DFT results

C14 Laves phase NbFe2 | r²SCAN | volume 14 Å³ per atom